Formula; Space group; Case; Theory; Mean LTC at room temperature and 20 nm grain size from BTE calculations with the r2SCAN meta-GGA after changing one element's atomic mass [W/m-K]
cubic BaSnO3; Pm-3m, no. 221; temperature: 300, grain: 20, mass of: O, mass: 4.0; Boltzmann equation in r²SCAN, with O's mass set to 4; 6.99
ZnInPS; R3m, no. 160; temperature: 300, grain: 20, mass of: Zn, mass: 112.4; Boltzmann equation in r²SCAN+rVV10, with Zn's mass set to 112.4; 2.66
ScAl4N5; R3m, no. 160; temperature: 300, grain: 20, mass of: Sc, mass: 69.7; Boltzmann equation in r²SCAN, with Sc's mass set to 69.7; 20.58
ZnIn2SnN4; Pmn21, no. 31; temperature: 300, grain: 20, mass of: Zn, mass: 115.0; Boltzmann equation in r²SCAN+rVV10, with Zn's mass set to 115; 6.73
ZnGeN2; Pmc21, no. 26; temperature: 300, grain: 20, mass of: Ge, mass: 118.7; Boltzmann equation in r²SCAN, with Ge's mass set to 118.7; 10.72
PdGe2O6; P42/mnm; temperature: 300, grain: 20, mass of: Pd, mass: 54.9; Boltzmann equation in r²SCAN, with Pd's mass set to 54.9; 9.29
BeAl2SiN4; I-4, no. 82; temperature: 300, grain: 20, mass of: Be, mass: 27.0; Boltzmann equation in r²SCAN, with Be's mass set to 27; 16.90
ZnBeO2; I-42d, no. 122; temperature: 300, grain: 20, mass of: Zn, mass: 24.3; Boltzmann equation in r²SCAN, with Zn's mass set to 24.3; 10.52